{"formula": "homoepitaxial growth of Pd on Pd(100) strained by −2%, at 368 K and a flux of 0.001 ML s⁻¹", "xc": "PBE hop and exchange barriers with kinetic Monte Carlo", "atoms incorporated in the seed via site exchange [%]": 0.0}
{"formula": "Au/Pd(100) (ε = +2%, T = 280 K, F = 0.001 ML/s)", "xc": "PBE hop and exchange barriers with kinetic Monte Carlo", "atoms incorporated in the seed via site exchange [%]": 0.0}
{"formula": "Ag overlayer formed on Pd(100) at T = 355 K and F = 15 ML s⁻¹", "xc": "PBE hop and exchange barriers with kinetic Monte Carlo", "atoms incorporated in the seed via site exchange [%]": 0.0}
{"formula": "Cu overlayer formed on Rh(100) at T = 350 K and F = 0.001 ML s⁻¹", "xc": "PBE hop and exchange barriers with kinetic Monte Carlo", "atoms incorporated in the seed via site exchange [%]": 0.0}